## amorphous Ga-Zn oxide (Ga:Zn = 2:1), Ga atom (bonded to 4 O at 1.83 to 1.91 Å), defect-free, quenched sample 4
HSE06 on r²SCAN geometries results
remark: such values missed their lab check; a learned potential made the glass
gallium-71 quadrupolar coupling C_Q: 18.4 MHz

## In-Ga-O in the amorphous phase (In:Ga at. ratio 1:5), Ga atom (bonded to 4 O; to 5 O without the defect; 2.40 Å from the defect) at an O vacancy (charge 0; the missing O was bonded to 4 Ga; nearest metals Ga at 1.9 Å, Ga at 1.9 Å, Ga at 2.4 Å, Ga at 2.8 Å and Ga at 3.1 Å)
HSE06 on r²SCAN geometries results
remark: such values missed their lab check; a learned potential made the glass; includes a lasting rearrangement of the glass
gallium-71 quadrupolar coupling C_Q: -15.7 MHz